HBr adsorbed on Si-terminated ZrSi2(021) (axes c < a < b) by r²SCAN+rVV10//rev-vdW-DF2 (remark: the same calculation in rev-vdW-DF2 missed its lab check; some starts fell apart, so it may be short-lived) → E_ads (negative if bound) -0.32 eV
atomic Cl adsorbed on hydroxylated α-Al2O3(0001), with 15.3 bridging OH per nm², coverage of 0.73 nm⁻² by r²SCAN+rVV10 → shortest adsorbate–surface Cl–O distance 2.36 Å, d_min(H···Cl) for O-H···Cl hydrogen bonds donated by the surface 2.44 Å
SiO2 glass of ordinary density modelled by the bond-switching method, one He atom, most stable site in a single supercell, center 3.07 Å from the nearest unperturbed host atom, shortest guest–host distance d(He–O) = 3.08 Å by PBE0-D3(BJ) on r²SCAN+rVV10 geometries (remark: not checked against measurements; the glass is a bond-switching model) → solution energy (relative to the free gas, negative if bound) -0.06 eV
ferroelectric orthorhombic ZrO2, Si_O center, at the 4a Wyckoff position with 3 Zr + 1 O neighbours, average distance 2.23 Å by r²SCAN → no. of unpaired electrons for defect charge +4 0.0, no. of unpaired electrons for defect charge +2 0.0, no. of unpaired electrons for defect charge +1 1, no. of unpaired electrons for defect charge 0 0.0, no. of unpaired electrons for defect charge -2 0.0, local magnetic moment on the Si atom in charge state +1, within its PAW sphere 0.08 Bohr magnetons
gaseous HfCp(OH)⁺, doublet, cation of: (cyclopentadienyl)(hydroxo)hafnium by ωB97X-D3(BJ) → zero-point vibrational energy (ZPVE) 2.674 eV
V_O in a-Ga2O3, electron chemical potential at the CBM, ½O2 as the reservoir by HSE06 (remark: a learned potential made the glass; not checked against measurements) → SD over samples of E_f,min + E_m,LR, q = +2 0.30 eV
Si2N2O (Cmc21), vacancy of N, charge +2, spin 1/2, about C1 symmetry, nucleus: Si with 1 O at 1.62 Å and 3 N at 1.71 to 1.75 Å, 2.91 Å from the atom with the most spin by PBEsol on HSE06 geometries (remark: this charge is never the stable one) → site spin magnetisation (Voronoi-cell integration) 0.006 electrons
homogeneous gas-phase silylation step SiCl4 + SiH2Cl2 → SiHCl2SiCl3 + HCl by transition-state theory with Eckart tunneling on CCSD(T)//ωB97X-D3(BJ) (remark: not checked against measurements) → log₁₀ of the second-order rate constant (cm³ molecule⁻¹ s⁻¹) in the infinite-pressure limit at 100 °C -54.7, log₁₀ of the second-order rate constant (cm³ molecule⁻¹ s⁻¹) in the infinite-pressure limit at 200 °C -46.1, log₁₀ of the second-order rate constant (cm³ molecule⁻¹ s⁻¹) in the infinite-pressure limit at 300 °C -40.5, log₁₀ of the second-order rate constant (cm³ molecule⁻¹ s⁻¹) in the infinite-pressure limit at 400 °C -36.5